Calculated properties

solid Hf(C5H5)2(CH3Se)2 (CH3Se has SMILES C[Se-]), molecular crystal, space group P41212, 4 formula units per primitive cell | rev-vdW-DF2 (remark: this method missed its lab check on differences between like compounds; probably too high, as the crystal has no thermal expansion or disorder) | ΔS_subl (T = 298 K, P = 1 bar): 208 J/(mol K)